At the vdW-DF2 level, Li2TiF6 (lithium hexafluorotitanate) (Fm-3m, #225) shows a 193 nm extinction coefficient of 0.564.

According to AK13, ordered KRbS0.5Se0.5 (P4mm, #99) has a 193 nm extinction coefficient of 0.411 and a long-wavelength index of refraction (isotropic average) of 1.643.

At the AK13 level, Sc3RbCu2O6 (C2/m) shows a 193 nm extinction coefficient of 1.290 and a long-wavelength index of refraction (isotropic average) of 2.077.

According to DFT-PBEsol, KBC (P63/mmc, #194) has a 193 nm extinction coefficient of 0.965.

At the WC level, TlRbHgTe (F-43m, #216) shows a 193 nm extinction coefficient of 0.800.

At the BEEF-vdW level, SrHfIrAl (F-43m, #216) shows a 193 nm extinction coefficient of 2.004.

At the vdW-DF2 level, Na2PbOTe (P4/mmm, #123) shows a 193 nm extinction coefficient of 1.462.